Formula; Case; Functional; Remark; Result
amorphous HfO2 with 6.7 OH/nm²; "reaction O-H* + Hf(NMe2)4 → O-Hf(NMe2)3* + HNMe2 (Hf(NMe2)4 = tetrakis(dimethylamido)hafnium) at a full inhibitor layer of 1-octanethiol (bound by OctSH + OH* → C8H17S* + H2O; 4.2 per nm²), 10 Pa gas pressure, 1.19 nm² cell"; transition-state theory on rev-vdW-DF2//r2SCAN+rVV10; "not checked against measurements; from a constrained structure, not a true saddle; one patch of a glass that a learned potential made; with estimated vibrations"; log10 of the surface reaction rate constant relative to the adsorbed state, k in s⁻¹, T = 250 °C -41.8
α-cristobalite SiO2(101) with 4.9 Si-H per nm²; (1-ethyl-1,4-cyclohexadiene)(ethylbenzene)ruthenium adsorbed, 1.63 nm² cell, gas at 10 Pa; transition-state theory on optB88-vdW//r2SCAN+rVV10; not checked against measurements; log10(equilibrium coverage) of the molecularly adsorbed species at 250 °C, as a fraction of sites and with reactions neglected -5.9